Within ωB97M-V/SMD//B3LYP-D4, the aqueous cleavage of the Zr-N bond of ZrF3-NHZr(OH)3 (a cluster model of the oxidised surface of a nitride of Zr) by water (3 further explicit waters, in pure water, hydrolysis) (remark: this method missed its lab check; the metal has fewer neighbors than in many solids, so may react far more easily than its film; the metal may hold too few waters; ωB97M-V's barriers on metals are below measured ones; forms with a further bridge, which can be much lower, were left out) is found to have a Gibbs free energy barrier at 25 °C (largest rise from the reactants or any preceding minimum) of 58.3 kJ/mol and a log10 k (Eyring, per bond, k in s⁻¹, 25 °C, pure water) of 2.6.